Simulation summary

formula, symmetry, case, theory, remark, result
TiW2Mn, P4/nmm, -, vdW-DF, -, density of states within about 0.2 eV of the Fermi energy 0.605 states/eV per atom
YTi2Co3, P4/mmm, -, EV93, doubtful, density of states within about 0.2 eV of the Fermi energy 0.916 states/eV per atom
AgRu, P4/mmm, using the AgCu cell parameters, DFT (LDA), -, density of states within about 0.2 eV of the Fermi energy 1.447 states/eV per atom; mean Fermi speed 3.437 10⁵ m/s
HfZrNbN3, P3m1, using the HfTiNbN3 cell parameters, r2SCAN-L, -, density of states within about 0.2 eV of the Fermi energy 0.323 states/eV per atom